First-principles data

formula; space group; functional; vibrational Helmholtz free energy at 50 K [meV per atom]; vibrational Helmholtz free energy at 100 K [meV per atom]; vibrational Helmholtz free energy at 200 K [meV per atom]; vibrational Helmholtz free energy at 298 K [meV per atom]; vibrational Helmholtz free energy at 600 K [meV per atom]; vibrational Helmholtz free energy at 1000 K [meV per atom]
HfMnSr2O6; C2/m, No. 12; r2SCAN+U; 60; 59; 48; 29; -65; -246
V2O3; P-1; r2SCAN+U; 71; 71; 65; 52; -23; -177
B1 lithium chloride; -; r²SCAN; 36; 34; 19; -7; -127; -345
Re2Ba6ON6; R-3, No. 148; r²SCAN; 41; 36; 15; -16; -152; -389